{"formula": "CdHg7Te8", "sg": "Cm", "case": "Sb substituting for Te (site 3 of 8), 1 in 24", "xc": "r²SCAN", "lattice constant a [Å]": 8.048, "lattice constant b [Å]": 4.647, "lattice constant c [Å]": 30.42, "mean distance from the doped site to its 4 nearest neighbours [Å]": 2.731, "change in volume per atom [%]": -0.264}
{"formula": "Hf3Cu", "sg": "P4/mmm", "case": "Ni substituting for Cu, 1 in 8", "xc": "r²SCAN", "lattice constant a [Å]": 3.148, "lattice constant c [Å]": 7.810, "mean distance from the doped site to its 12 nearest neighbours [Å]": 2.915, "change in volume per atom [%]": -0.474}
{"formula": "Y4AsSb3", "sg": "Cmmm", "case": "Sn substituting for As, 1 in 4", "xc": "r²SCAN", "lattice constant a [Å]": 8.679, "lattice constant b [Å]": 12.29, "lattice constant c [Å]": 4.343, "mean distance from the doped site to its 6 nearest neighbours [Å]": 3.089, "change in volume per atom [%]": 1.223}
{"formula": "Sc7NiBr12", "sg": "R-3", "xc": "r²SCAN", "lattice constant a [Å]": 13.93, "lattice constant c [Å]": 9.518}
{"formula": "rhombohedral elemental antimony", "case": "Fe at a substitutional site, 1 out of 32", "xc": "r²SCAN", "lattice constant a [Å]": 4.263, "lattice constant c [Å]": 11.64, "mean distance from the doped site to its 6 nearest neighbours [Å]": 2.720, "change in volume per atom [%]": -3.321}
{"formula": "tetragonal Al3Co4Sc", "sg": "P4/mmm, #123", "xc": "r²SCAN", "lattice constant a [Å]": 4.079, "lattice constant c [Å]": 5.828}
{"formula": "MgCd2Hg2S5", "sg": "I-4m2", "xc": "r²SCAN", "lattice constant a [Å]": 4.152, "lattice constant c [Å]": 29.06}
{"formula": "hexagonal InPdPtY", "sg": "P63mc, #186", "xc": "r²SCAN", "lattice constant a [Å]": 4.561, "lattice constant c [Å]": 8.961}
{"formula": "CrAl5", "sg": "C2/c", "xc": "PBEsol", "lattice constant a [Å]": 8.370, "lattice constant b [Å]": 4.832, "lattice constant c [Å]": 9.016}
{"formula": "cubic GdMg3", "sg": "Fm-3m, #225", "case": "Ca replacing Gd, 1 out of 8", "xc": "PBEsol", "remark": "not the ground state", "lattice constant a [Å]": 7.293, "mean distance from the doped site to its 8 nearest neighbours [Å]": 3.165, "change in volume per atom [%]": 0.567}
{"formula": "monoclinic MnLi2F5", "sg": "C2/c, #15", "case": "Pt replacing Mn, 1 out of 4", "xc": "PBEsol", "lattice constant a [Å]": 10.03, "lattice constant b [Å]": 4.992, "lattice constant c [Å]": 7.470, "mean distance from the doped site to its 4 nearest neighbours [Å]": 1.976, "change in volume per atom [%]": 2.026}
{"formula": "orthorhombic Ge3Si3C2", "sg": "Pmm2, #25", "xc": "r²SCAN", "lattice constant a [Å]": 3.522, "lattice constant b [Å]": 3.563, "lattice constant c [Å]": 10.10, "density [g/cm³]": 4.273, "mean distance to the nearest neighbour [Å]": 2.136, "mean distance from Ge to its 4 nearest neighbours [Å]": 2.194}
{"formula": "tetragonal Rh3RuHf4", "sg": "I4/mmm, #139", "xc": "r²SCAN", "lattice constant a [Å]": 4.525, "lattice constant c [Å]": 13.37}
{"formula": "Nb4Mo3Rh", "sg": "Pmmm", "case": "W substituting for Mo (14-fold site), 1 in 12", "xc": "r²SCAN", "lattice constant a [Å]": 3.220, "lattice constant b [Å]": 4.549, "lattice constant c [Å]": 9.014, "mean distance from the doped site to its 14 nearest neighbours [Å]": 2.964, "change in volume per atom [%]": 0.075}
{"formula": "orthorhombic V5B2Ge", "sg": "Fmmm, #69", "case": "Ga replacing Ge, 1 out of 4", "xc": "r²SCAN", "lattice constant a [Å]": 8.187, "lattice constant b [Å]": 8.189, "lattice constant c [Å]": 10.83, "mean distance from the doped site to its 10 nearest neighbours [Å]": 2.538, "change in volume per atom [%]": 0.239}
{"formula": "orthorhombic FeNa2Br4", "sg": "Cmmm, #65", "case": "Se replacing Br (4-fold site), 1 out of 16", "xc": "r²SCAN", "lattice constant a [Å]": 8.416, "lattice constant b [Å]": 11.55, "lattice constant c [Å]": 4.125, "mean distance from the doped site to its 4 nearest neighbours [Å]": 2.662, "change in volume per atom [%]": 1.649}
{"formula": "A15 BiNb3", "case": "Cd replacing Bi, 1 out of 8", "xc": "r²SCAN", "lattice constant a [Å]": 5.347, "mean distance from the doped site to its 12 nearest neighbours [Å]": 2.972, "change in volume per atom [%]": -0.266}
{"formula": "trigonal RuTiP", "sg": "P31m, #157", "case": "S replacing P (next to 6 Ru and 3 Ti), 1 out of 9", "xc": "r²SCAN", "lattice constant a [Å]": 6.207, "lattice constant c [Å]": 3.683, "mean distance from the doped site to its 9 nearest neighbours [Å]": 2.477, "change in volume per atom [%]": -0.004}
{"formula": "tetragonal InScY2O", "sg": "P4/mmm, #123", "xc": "r²SCAN", "lattice constant a [Å]": 4.801, "lattice constant c [Å]": 4.437}
{"formula": "PbFCl-type cerium(III) oxychloride", "sg": "P4/nmm, #129", "xc": "PBEsol", "lattice constant a [Å]": 3.980, "lattice constant c [Å]": 6.817, "density [g/cm³]": 5.891, "mean distance to the nearest neighbour [Å]": 2.583, "shortest distance between two atoms [Å]": 2.330, "measured": "a = 4.08, c = 6.831 Å (PbFCl type), density 5.5 g/cm³ (tetragonal)"}
{"formula": "CoPd2Ni", "sg": "P-6m2", "case": "Au substituting for Ni, 1 in 9", "xc": "r²SCAN", "lattice constant a [Å]": 2.683, "lattice constant c [Å]": 8.562, "mean distance from the doped site to its 12 nearest neighbours [Å]": 2.750, "change in volume per atom [%]": 1.459}
{"formula": "HgZn7S4Te4", "sg": "P3m1", "xc": "r²SCAN", "lattice constant a [Å]": 4.100, "lattice constant c [Å]": 27.14}
{"formula": "trigonal NbHfTe4", "sg": "P-3m1, #164", "xc": "r2SCAN+D3(BJ)", "lattice constant a [Å]": 3.821, "lattice constant c [Å]": 13.59}
{"formula": "corundum-type vanadium trioxide", "case": "P replacing O, 1 out of 24", "xc": "r²SCAN", "lattice constant a [Å]": 5.012, "lattice constant c [Å]": 14.15, "mean distance from the doped site to its 4 nearest neighbours [Å]": 2.223, "change in volume per atom [%]": 2.528}